Calculated properties

Q: What does hybrid DFT (HSE06) give for Ga3AlN4 (space group Amm2) (under uniaxial strain of +3% in the [001] direction, other dimensions fixed)?
A: The calculated energy gap is 3.24 eV.
In experiments on Al0.25Ga0.75N (alloy), the optical gap is 4.2 eV (film, nanostructure, 10 K, approximate absorption edge, waveguide layer in GaN quantum dot heterostructure, photoluminescence excitation).

Q: What does hybrid DFT (HSE06) give for Cd3Zn2Se3STe (space group Cm) (under uniaxial strain of +2% in the [010] direction, other dimensions fixed)?
A: The calculated energy gap is 1.35 eV.

Task: estimate the hybrid DFT (HSE06) result for Sr2Cu (space group I4/mcm).
Answer: calculated energy gap 0.00 eV

Q: What does PBEsol+DMFT give for YTiAu2Ge2 (space group P3m1)?
A: The calculated energy gap is 0.00 eV.

Q: What does PBEsol+DMFT give for MoWS6 (space group C2/m)?
A: The calculated energy gap is 0.00 eV.

Q: What does N12-SX give for tetragonal PbTiO3 ([110]–[001] shear strain: +1.5%)?
A: The calculated energy gap is 3.25 eV.

Task: estimate the hybrid DFT (HSE06) result for La2InGa (space group P4/mmm).
Answer: calculated energy gap 0.00 eV

Task: estimate the DD-PBE0+SOC result for SiO2 (space group Ibam).
Answer: calculated energy gap 10.25 eV
Experiment gives SiO2 (phase not stated) a band gap of 9.0 eV (300 K).

Q: What does mBEEF give for TaFeNiAl (space group F-43m) (with the lattice vectors of TaFeIrAl)?
A: The calculated energy gap is 0.00 eV.

Q: What does DFT (LDA) give for Sr2HfS4 (space group Pbam) (-0.5% uniaxial strain along [010])?
A: The calculated energy gap is 1.29 eV.

Task: estimate the hybrid DFT (HSE06) result for AgP2 (space group P2_1/c) (ε_biax = +1% in the (100) plane).
Answer: calculated energy gap 1.31 eV

Q: What does DFT-PBEsol give for BaCuP (space group I4_1md)?
A: The calculated energy gap is 0.19 eV.